Calculated properties

Task: estimate the DFT (r2SCAN) result for amorphous MgSiO3 with one added Co atom (mean over cells' lowest sites) (remark: not checked against measurements; a learned potential made the glass).
Answer: (+/2+) thermodynamic transition level above the valence band edge 1.98 eV and (-/+) thermodynamic transition level above the valence band edge 3.49 eV

Task: estimate the hybrid DFT (HSE06) result for Mg on C's site in C (space group Fd-3m) (net spin 3 μB at charge +1 and 2 μB at charge 0).
Answer: (0/+) thermodynamic transition level above the valence band edge 1.32 eV and (0/+) thermodynamic transition level below the conduction band edge 3.98 eV

Task: estimate the r2SCAN+rVV10 + spin-orbit coupling result for vanadium on Zr's site in free-standing monolayer 1T-ZrSe2 (remark: depends on the cell's size; such values missed their lab check).
Answer: (0/2+) thermodynamic transition level above the valence band edge -0.60 eV, (0/2+) thermodynamic transition level below the conduction band edge 1.29 eV and charge-state transition energy E(+2/0) on the absolute vacuum scale -6.43 eV

Task: estimate the r2SCAN with HSE06 band edges result for a substitutional tellurium impurity at the carbon site in boron carbide (space group Cm) (on the 2a site with 6 B neighbours at a mean 1.74 Å) (remark: the host's gap may be too narrow).
Answer: (2-/0) thermodynamic transition level above the valence band edge 2.84 eV and (2-/0) thermodynamic transition level below the conduction band edge 0.95 eV